DFT results

r²SCAN+rVV10 gives interstitial Ag in MgHfTe3 (R-3) an effective volume of one added silver atom of 4.2 Å³ and a change in total cell magnetisation on addition of one silver atom of 0.00 Bohr magnetons. r2SCAN predicts that an Ag interstitial defect in In2(CN2)3 (P321) has an effective volume of one added silver atom of 7.9 Å³ and a change in total cell magnetisation on addition of one silver atom of 0.00 Bohr magnetons. r2SCAN predicts that an Ag interstitial defect in TaReO6 (Pc) has an effective volume of one added silver atom of 10.2 Å³ and a change in total cell magnetisation on addition of one silver atom of 0.00 Bohr magnetons. r²SCAN+rVV10 predicts that interstitial Ag in CdIn10GeTe12Se6 (P1) has an effective volume of one added silver atom of 22.1 Å³ and a change in total cell magnetisation on addition of one silver atom of 0.00 Bohr magnetons. r2SCAN gives interstitial Ag in LaLu3Cr6O24 (C2) an effective volume of one added silver atom of 3.0 Å³ and a change in total cell magnetisation on addition of one silver atom of 0.83 Bohr magnetons. r²SCAN+rVV10 predicts that an Ag interstitial defect in ZrSeS (F-43m) has an effective volume of one added silver atom of 8.7 Å³ and a change in total cell magnetisation on addition of one silver atom of 0.00 Bohr magnetons. r²SCAN+rVV10 gives an Ag interstitial defect in In2Se2S (I41/amd) an effective volume of one added silver atom of 1.3 Å³ and a change in total cell magnetisation on addition of one silver atom of 0.00 Bohr magnetons. r²SCAN+rVV10 predicts that an Ag interstitial defect in Zn4GaSbSe8 (P-4) has an effective volume of one added silver atom of 32.5 Å³ and a change in total cell magnetisation on addition of one silver atom of 0.00 Bohr magnetons. r²SCAN+rVV10 gives interstitial Ag in In8Se7S5 (Imm2) an effective volume of one added silver atom of 2.4 Å³ and a change in total cell magnetisation on addition of one silver atom of 0.00 Bohr magnetons. r2SCAN gives an Ag interstitial defect in TlMo(PO4)3 (R-3) an effective volume of one added silver atom of 8.5 Å³ and a change in total cell magnetisation on addition of one silver atom of 1 Bohr magnetons. r²SCAN+rVV10 gives interstitial Ag in MgSn2Se5 (P2/c) (remark: in a cell of 32 atoms) an effective volume of one added silver atom of 6.8 Å³. r2SCAN gives an Ag interstitial defect in In2Cr3O12 (Ia-3d) an effective volume of one added silver atom of -4.5 Å³ and a change in total cell magnetisation on addition of one silver atom of 1 Bohr magnetons. r²SCAN+rVV10 predicts that an Ag interstitial defect in In4HfSe2S6 (R3m) has an effective volume of one added silver atom of 18.1 Å³ and a change in total cell magnetisation on addition of one silver atom of 0.00 Bohr magnetons. r²SCAN+rVV10 predicts that an Ag interstitial defect in CdIn10GeTe13Se5 (P1) has an effective volume of one added silver atom of 25.7 Å³ and a change in total cell magnetisation on addition of one silver atom of 0.00 Bohr magnetons.